Compound	Symmetry	System	Functional	Remark	Result
amorphous Al2O3 bearing 7.2 OH groups per square nanometer	-	surface O atom (bonded to H and Al, and to Hf of the adsorbate; level with the adsorbate-free surface's top heavy atom) beside intact adsorbed Hf(OtBu)4, θ = 0.45 nm⁻²	r²SCAN+rVV10	one small patch, and a learned potential made the glass; the surface is metastable, as it has a lower form; partly dissociated, with a bond stretched by over 18%; a bond of the surface opens	bond length O-H 0.96 Å; bond length O-Al 1.75 Å; bond length O-Hf (to the adsorbate) 2.33 Å
cubic (zinc-blende) ZnS(110) with a 1:1 H2S:top-layer Zn ratio, one third of the H2S split to SH + H	-	Cl atom (in Cl4Hf; bonded to Hf; Cl-Hf 2.34 Å; one of 2 alike) of reacted HfCl4 (turned into Cl4H2HfS (with H2S from the slab, on S and Zn)), θ = 0.82 nm⁻²	r²SCAN ΔSCF on r²SCAN+rVV10 geometries	not checked against measurements; the surface is metastable, as it has a lower form; other products may be lower	core-level Cl 2p3/2 binding-energy shift (relative to Cl bonded to Hf in gaseous HfCl4) -2.53 eV; initial-state part of the Cl 2p3/2 shift (relative to Cl bonded to Hf in gaseous HfCl4) -1.31 eV; final-state (screening) part of the Cl 2p3/2 shift (relative to Cl bonded to Hf in gaseous HfCl4) -1.22 eV
distorted, bare (100) slab of cubic TaN	-	surface Ta atom (bonded to 5 N, and to N of the adsorbate; 0.5 Å below the adsorbate-free surface's top heavy atom; one of 3 alike) beside intact adsorbed ZrCp(NMe2)3, θ = 0.65 nm⁻²	RPBE ΔSCF on r²SCAN+rVV10 geometries	its lab check passed, but had no case like this; the thin slab distorts; the surface is metastable, as it has a lower form; the slab is probably too thin, so it may be 0.4 eV off	core-level Ta 4f7/2 binding-energy shift (relative to the substrate's own line) -0.13 eV
homogeneous gas-phase silylation step NiCl2 + SiH2Cl2 → Ni(SiHCl2)Cl + HCl	-	-	CCSD(T)//ωB97X-D3(BJ) (ωB97X-V for some structures)	not checked against measurements; the saddle lies below the separated products; a large T1 diagnostic; its basis overbinds saddles with such heavy atoms, so the barrier is probably too low	activation enthalpy at 298 K (from separated reactants, singlet path) 20.7 kJ/mol
sheet of NbOI2-type TaOBrI, Br side up and I side down	-	optimized from a polar starting geometry	HSE06 on r²SCAN+rVV10 geometries	not checked against measurements; it has no polar well	valence band maximum relative to the vacuum above (at X) -6.154 eV; conduction band minimum relative to the vacuum above (at Y) -4.344 eV
first transition state in the aqueous cleavage of the Ge-Ge bond of Ge(GeH3)(OH)F-GeH3 (a cluster model of germanium) by water	-	3 further explicit waters, in pure water, associative path; at this point: Ge-O forms and 2 H transfers	ωB97M-V/SMD//B3LYP-D4	-	Ge-Ge Wiberg bond order (bond to the leaving group) 0.93; intrinsic atomic orbital charge on the central Ge 0.97 e; intrinsic atomic orbital charge on the leaving Ge 0.24 e; Ge-O Wiberg bond order (forming bond) 0.50
nitrogen vacancy with an added fluorine atom near the interface of Si3N4 deposited on the polar faces of GaN	-	Ga-face GaN(0001)/Si3N4, interface no. 1, 3.9 Å on the GaN side	HSE06	one site in one model; not checked against measurements	binding energy (positive if bound) relative to a free F atom (charge +2 before and after) 6.20 eV; binding energy (positive if bound) relative to a free F atom (charge +1 before and after) 3.95 eV; binding energy (positive if bound) relative to a free F atom (charge 0 before and after) 4.38 eV; binding energy (positive if bound) relative to a free F atom (Fermi level at the VBM of GaN) 5.68 eV; binding energy (positive if bound) relative to a free F atom (Fermi level at mid-gap of GaN) 5.01 eV; binding energy (positive if bound) relative to a free F atom (Fermi level at the CBM of GaN) 4.27 eV
P on the In sublattice near the interface of an In0.5Ga0.5As film pseudomorphic to InP(001)	-	distance from interface 1 into InP = 6.8 Å, 4 bonds to P	TASK	one site in one model; one charge is only metastable; the same calculation in HSE06 missed its lab check	transition level above valence band of In0.5Ga0.5As (0/-1) 1.15 eV
amorphous 1:4:1 indium-gallium-zinc oxide	-	Ga atom (bonded to 4 O at 1.82 to 1.86 Å) (the highest in coupling of 3 such), melt-quench model no. 3, without defects	r2SCAN	such values missed their lab check; a learned potential made the glass	quadrupole coupling C_Q of ⁷¹Ga 21.1 MHz; field-gradient asymmetry η 0.31
gaseous Ir(MeCp)(CO)	-	name: carbonyl(methylcyclopentadienyl)iridium	binary-encounter-Bethe (BEB) theory on G0W0 levels//ωB97X-D3(BJ)	not checked against measurements; a ground state's spin is unsure	peak total electron-impact ionization cross section 25.4 Å²; electron energy at the peak of the ionization cross section 73 eV
sinoite (Si2N2O)	-	N-on-O antisite adjacent to a B-for-Si substitution, charge 0, spin 1, about C1 symmetry, nucleus: O with 2 Si at 1.62 to 1.63 Å, 4.86 Å from the atom with the most spin	HSE06	-	isotropic ¹⁷O hyperfine coupling a -1.87 MHz; axial ¹⁷O hyperfine coupling b (A∥ = a + 2b) -0.38 MHz; quadrupole coupling eQVzz/h of ¹⁷O -5.41 MHz; field-gradient asymmetry η 0.05; net spin on the atom (in its Voronoi cell) 0.004 electrons; net p spin on the atom (in its PAW sphere) 0.003 electrons
Mo(110) slab with a p(2×1) array of O adatoms in threefold-coordinated hollows (½ monolayer)	-	C atom (in C4H10O3P; bonded to 3 H and C) of reacted BuPO3H2 (split into C4H10O3P (on Mo) and H (on O)), θ = 0.55 nm⁻²	r²SCAN ΔSCF on r²SCAN+rVV10 geometries	not checked against measurements; other products may be lower; the hole is probably overscreened in this small cell	core-level C 1s binding-energy shift (relative to C bonded to 3 H and C in gaseous BuPO3H2, after adding the adsorbate-free surface's work function) -0.54 eV; final-state (screening) part of the C 1s shift (relative to C bonded to 3 H and C in gaseous BuPO3H2, after adding the adsorbate-free surface's work function) -1.03 eV
atomic Br adsorbed on Sc/Si-terminated ScSi(010) (axes c < a < b)	-	-	rev-vdW-DF2	this method missed its lab check on binding energies	harmonic free energy of adsorption at 10 Pa (200 °C) -3.39 eV; harmonic free energy of adsorption at 10 Pa (300 °C) -3.19 eV; harmonic free energy of adsorption at 10 Pa (400 °C) -2.99 eV
the reaction Al(CH3)2(Cp)* → Al(CH3)(Cp)* + CH3* on Al-terminated D023-ZrAl3(110)	-	-	optB88-vdW//rev-vdW-DF2	the same calculation in rev-vdW-DF2 missed its lab check; the saddle has no imaginary mode on a rigid slab	activation barrier from the adsorbed reactant 0.00 eV; energy of the transition state relative to the gas-phase reactant -1.38 eV
tetragonal TiAl	P4/mmm	isolated 3.01 nm thick (111) slab, hkl and uvw in the 4-atom cell basis, number of atomic layers = 13, temperature 300 K, transport direction [11-2]	r2SCAN	not checked against measurements; magnetic here, unlike the bulk, perhaps spuriously; functionals differ widely on its moments	ballistic conductance per width (Fermi level shifted by -0.2 eV) 17.7 G₀/nm; ballistic conductance per width (Fermi level shifted by -0.1 eV) 17.8 G₀/nm; ballistic conductance per width (Fermi level shifted by +0.1 eV) 18.6 G₀/nm; ballistic conductance per width (Fermi level shifted by +0.2 eV) 19.4 G₀/nm
F on O's site in amorphous Ga-Zn oxide (Ga:Zn = 2:1)	-	at an O site originally bonded to Ga at 1.87 Å, Ga at 1.90 Å, Ga at 1.94 Å	HSE06	a learned potential made the glass; not checked against measurements; one site in one model	Fermi level, counted upwards from the conduction band minimum, at which the ion takes two electrons and parts into a neutral O vacancy and a distant ion (charge +1) 0.00 eV
cubic ZnTe	F-43m	Y-for-Zn substitution	DD-RSH-CAM	-	displacement of the Y atom from the lattice site (charge -1) 0.28 Å
Au adatom on Al(100)	-	-	r²SCAN+rVV10	-	distance to the nearest Al atom (at the easiest hop's saddle) 2.41 Å; height above the clean surface's outermost atom (at the easiest hop's saddle) 1.75 Å; magnitude of its Hirshfeld spin moment (at the easiest hop's saddle) 0.00 μB
transition state 3 of H3O⁺-promoted hydrolytic cleavage of the Si-O bond in the SiO2 model cluster SiF3-OSiH3, aqueous	-	2 further explicit waters, etchant at 1 mol/L, associative path; at this point: Si-O breaks	ωB97M-V/SMD//B3LYP-D4	-	Si-O Wiberg bond order (bond to the leaving group) 0.23; intrinsic atomic orbital charge on the central Si 2.08 e; intrinsic atomic orbital charge on the leaving O -0.84 e
missing oxygen atom with 2 added hydrogen atoms near the interface of o-Hf0.5Zr0.5O2(100) on a-SiO2	-	d = 1.8 Å from interface 1, in the o-Hf0.5Zr0.5O2 region	HISS	one site in one model; a metastable level in HSE06; the passivant doesn't stay bonded at the defect; the defect moves or rebonds away from this site; a nearby site is lower; a lower state of another sort isn't counted; the same calculation in HSE06 missed its lab check	transition level above valence band of orthorhombic Hf0.5Zr0.5O2 (+4/+2) 4.60 eV
C diffusion along the Σ13 (431)[-111] symmetric tilt grain boundary in fcc Cu	-	-	r2SCAN	this method missed its lab check	migration barrier of the interstitial C (along [-111]) 0.82 eV; migration barrier of the interstitial C (along [2-57]) 1.10 eV
monoclinic WO3	P21/c	Ir-for-W substitution	HSE06	-	distance from the Ir atom to its nearest neighbour, O (charge 0) 1.78 Å; displacement of the Ir atom from the lattice site (charge 0) 0.18 Å; distance from the Ir atom to its nearest neighbour, O (charge -1) 1.77 Å; displacement of the Ir atom from the lattice site (charge -1) 0.19 Å; distance from the Ir atom to its nearest neighbour, O (charge -3) 1.93 Å; displacement of the Ir atom from the lattice site (charge -3) 0.20 Å
m-HfO2	-	O-site vacancy adjacent to a Mg-for-Hf substitution, O sublattice position coordinated by 3 Hf atoms, mean separation 2.08 Å, total spin magnetization 0 μB (charge state 0), 1 μB (charge state -1), metastable state of the 0 defect	HISS + one-dimensional multiphonon theory with HSE06 coupling	such values missed their lab check badly, and real capture can be far faster	direct multiphonon capture cross-section at 300 K (electron capture at charge 0) 1.6e-15 cm²
bare TiN(100)	-	C atom (in C4H10AlO; bonded to H, O and 2 C) of the adsorbed product of the step AlMe2(OiPr) → AlMe(OiPr)* + Me*, coverage 0.86 per nm²	r²SCAN ΔSCF on r²SCAN+rVV10 geometries	its lab check passed, but had no case like this; the program warned about the relaxation's electronic state; the product may have lower forms; the hole is probably overscreened in this small cell	core-level C 1s binding energy (from the Fermi level, calibrated to one measured line) 287.60 eV
amorphous 3:2:1 indium-gallium-zinc oxide	-	O atom (bonded to 1 In, 1 Ga and 2 Zn; 3.21 Å from the defect) at interstitial H (charge -1; as a hydroxyl; nearest metals Zn at 2.4 Å, Zn at 2.6 Å, Ga at 2.7 Å, In at 2.7 Å and In at 3.0 Å)	r2SCAN	not checked against measurements; a learned potential made the glass; metals trap two of the electrons, and in HSE06 such forms are almost never as stable as charge +1; includes a lasting rearrangement of the glass; without the cell's charged background, about 0.2 eV higher per unit of positive charge; with the core hole its sign may differ	initial-state O 1s binding-energy shift (relative to its element's mean in the defect-free film) 0.08 eV; initial-state O 1s binding-energy shift (relative to the same atom without the defect) -0.46 eV
p-OSG (SiCOH) with 2 CH3 per 3 Si (cell composition Si27C18O45H54)	-	reaction Si-O + H2S → Si-SH + H-O of one molecule with one Si-O bond, lowest among the bonds of this kind examined	rev-vdW-DF2 on r²SCAN+rVV10 geometries	barely checked against measurements; the glass is a bond-switching model; probably about 0.2 eV too low, to judge by coupled cluster on molecules	transition-state energy (relative to the free gas and the empty glass) 1.34 eV
Ba-doped antipolar orthorhombic Pbca ZrO2 with 6.25% Ba on the cation sites and 3.12% charge-compensating O vacancies on the O sites	-	in-plane cell vectors of the polar phase's (111) plane scaled by +2% biaxial strain, own orientation of lowest energy, one special quasi-random Zr30Ba2O62 cell	r²SCAN+rVV10	not checked against measurements; the polar phase is strongly distorted	energy relative to the polar Pca21 film -5.9 meV per formula unit
amorphous InGaZnO4 slab bearing 6.9 OH per square nanometer of surface	-	band of the wag of CH2 bonded to C and N (mixed with the umbrella of CH3 bonded to C; 2 modes per cell) at the reacting site before the step O-H* + O-SiH2(NEt2)* → (O)2SiH2* + HNEt2 (earlier: SiH2(NEt2)2 binds at O-H and loses NEt2 as HNEt2), simulation cell of 1.2 nm²	PBEsol	such values missed their lab check in r2SCAN+rVV10; one small patch, and a learned potential made the glass	harmonic wavenumber (intensity-weighted mean) 1341 cm-1
Si(111):OH (one OH bound to each first-layer Si)	-	etch step (*Si)3Si(OH) + HF(g) + HF(g) → (*Si)3SiF + HF(g) + H2O(g) (HF replacing OH, with a second HF as the proton's relay), in-plane cell area of 1.15 nm²	transition-state theory on r²SCAN+rVV10	this method missed its lab check on barriers; a higher saddle may lie on the way; the products lie above the transition state	log10 of the rate constant of crossing the barrier in s⁻¹ (from the adsorbed state, 25 °C) -5.1; log10 of the rate constant of crossing the barrier in s⁻¹ (from the adsorbed state, 250 °C) 2.6; log10 of the rate constant of crossing the barrier in s⁻¹ (from the adsorbed state, 600 °C) 6.6
hexagonal HfB2	P6/mmm	Ni impurity, rich limits from the elemental reference phases or the onset of spontaneous vacancy formation, neglecting secondary compound phases	PBEsol on r²SCAN geometries	the same calculation in r2SCAN missed its lab check; may not be converged with the cell's size; this route is in doubt	equilibrium activation energy of diffusion by Hf vacancies, from its most stable site (Hf-rich) 14.02 eV; equilibrium activation energy of diffusion by Hf vacancies, from its most stable site (B-rich) 6.58 eV
W(110) surface with an adatom	-	added W atom (originally bonded to 4 W) carrying 3 CO, cell area 1.77 nm²	r²SCAN+rVV10	a state may be metastable	Bader charge of the W atom 1.63 e; total Bader charge of the ligands -4.43 e; outward displacement of the W atom 0.47 Å; length of the W atom's shortest bond to the surface 2.71 Å; number of the W atom's remaining bonds to the surface 3
isolated Ir atom adsorbed at the B-type ledge of Au(111) (triangular microfacet geometry)	-	-	transition-state theory on r²SCAN+rVV10	this method missed its lab check on barriers; the adatom is metastable, as it's lower once it enters or rearranges the surface; functionals disagree on its spin; the prefactor is assumed, and may be tenfold off	rate per path of hopping along the step's foot (25 °C) 830 s⁻¹; rate per path of hopping along the step's foot (100 °C) 64000 s⁻¹; rate per path of hopping along the step's foot (250 °C) 9.1e+06 s⁻¹; rate per path of hopping along the step's foot (400 °C) 1.4e+08 s⁻¹